DFT (r2SCAN) run on Al3N4Y [Cm], Zn in an interstitial position (Zn_i), an ordered alloy (remark: this charge state isn't settled) finished: r_min(Zn–N), charge state q = +2 = 2.05 Å, r_min(Zn–N), charge state q = +1 = 2.09 Å, r_min(Zn–N), charge state q = 0 = 2.10 Å, r_min(Zn–N), charge state q = -1 = 1.86 Å
DFT (r2SCAN) run on wurtzite InN [P63mc], interstitial Zn finished: r_min(Zn–N), charge state q = +2 = 2.03 Å
DFT (r2SCAN) run on Al7GaN8 [Cm], Ga-site Zn (ZnGa), an ordered alloy finished: r_min(Zn–N), charge state q = 0 = 1.97 Å, off-centre displacement of the Zn atom at charge 0 = 0.09 Å, r_min(Zn–N), charge state q = -1 = 2.02 Å, off-centre displacement of the Zn atom at charge -1 = 0.02 Å
DD-RSH-CAM run on c-BN, Zn-for-B substitution (remark: this charge state isn't settled) finished: r_min(Zn–N), charge state q = +1 = 1.80 Å, off-centre displacement of the Zn atom at charge +1 = 0.03 Å, r_min(Zn–N), charge state q = -1 = 1.82 Å, off-centre displacement of the Zn atom at charge -1 = 0.00 Å
DFT (r2SCAN) run on α-trisilicon tetranitride, Zn in an interstitial position (Zn_i) (remark: the guest may have taken a host atom's site) finished: r_min(Zn–N), charge state q = -3 = 1.92 Å, r_min(Zn–N), charge state q = -4 = 1.97 Å
hybrid DFT (HSE06) run on wurtzite GaN [P63mc], Zn on Ga's site finished: r_min(Zn–N), charge state q = 0 = 1.99 Å, off-centre displacement of the Zn atom at charge 0 = 0.06 Å